[GGA-PBEsol] CaBe2N2(100) slab in I4/mcm, 5.5 Å film: calculated E_g = 1.79 eV
[r²SCAN] In5Bi in R32, point defect In_Bi[0], 24-atom cell: electronic DOS in a window of about ±0.4 eV centered on the Fermi energy = 0.459 states/eV per atom
[HSE06] Pt4Ni3Ga in I4/mmm: electronic DOS in a window of about ±0.2 eV centered on the Fermi energy = 0.290 states/eV per atom, spin polarization near the Fermi level = -30.56 %, largest single-site spin moment (m_max) = 1.286 μ_B
[r²SCAN] Zr2Ti2GeSi in P4mm, point defect In_Si, 1 in 4: ΔE_sub = 2.12 eV
[optPBE-vdW] TiIr5(100) slab in Cmmm, 7.6 Å film: calculated E_g = 0.00 eV
[HSE06] Y3Ge2(101) slab in P4/mbm, 7.3 Å film: WF = 3.14 eV
[HSE06] perovskite LuGaO3(100) slab in Pnma, 5.5 Å film: calculated E_g = 3.98 eV
[PET-OMat-S (machine-learned potential)] Cd2Zn4STe4Se in Cm: transverse elastic wave velocity in the polycrystal = 1.906 km s⁻¹, Debye temperature from elastic constants = 206.4 K
[LDA] Y2Sc3In3N8 in P-4m2, point defect Y_In[0] (site 3 of 3), 32-atom cell, from the pure elements (remark: doubtful: it includes the strain energy of another functional's geometry): formation energy = -4.54 eV
[HSE06] Rb2OsO4 in I-42m, (101) surface, 5.1 Å film: surface energy γ = 0.11 J m-2
[GGA-PBEsol] ZrNi2Al5 in C2/m, Sc substituting for Zr, 1 in 4: electronic DOS in a window of about ±0.4 eV centered on the Fermi energy = 0.329 states/eV per atom
[r²SCAN] CuGeAsS in R3m, (11-20) surface, 9.6 Å film: calculated smallest valence-to-conduction band gap at the same k-point = 0.447 eV
[HSEsol] Ca2BiAs in P4/mmm (remark: doubtful): electronic DOS in a window of about ±0.2 eV centered on the Fermi energy = 0.325 states/eV per atom, ⟨v_F⟩ = 10.27 10⁵ m/s
[vdW-DF3-opt1] La3N2S(11-20) slab in P-3m1, 3.8 Å film (remark: doubtful: it includes the strain energy of another functional's geometry): surface energy γ = 0.97 J m-2
[r²SCAN] ZnHg4S2Se3 in F222: mean atomic volume = 26.7 A^3/atom
[r²SCAN] CsMnInCl6 in P312: CBM effective mass = 1.03 m0